compound	symmetry	theory	result	experiment
trigonal HgZn3S3Se	P3m1, #156	Stillinger-Weber (force field)	VRH shear modulus G 25.19 GPa; Hill-averaged Young's modulus 68.24 GPa; elastic constant C11 108.7 GPa; elastic constant C12 59.74 GPa; elastic constant C13 61.07 GPa; elastic constant C33 125.7 GPa	-
hexagonal MgO	P63mc, #186	HSE06@PBE	calculated VBM–CBM gap 5.1 eV	MgO (Fm-3m): band gap = 7.83 eV